Computed values

orthorhombic ZrTiH2 (Pmmm) ((010) biaxial strain, ε = +2%) was studied in DFT-PBEsol, where its calculated electronic band gap equals 0.00 eV.